A copper dopant on a zirconium site in m-ZrO2 (charge -2, spin 1/2, about C1 symmetry, nucleus: Zr with 7 O at 2.01 to 2.31 Å, 3.6 Å from the atom with the most spin) was studied in HSE06 (remark: hardly checked against measurements for such a metal; the isotropic part is numerically unsure by about 3 MHz; the isotropic part lacks core polarization), where its principal ⁹¹Zr hyperfine value (smallest in size) equals -4.52 MHz, its principal ⁹¹Zr hyperfine value (middle in size) equals -5.02 MHz and its principal ⁹¹Zr hyperfine value (largest in size) equals -6.74 MHz.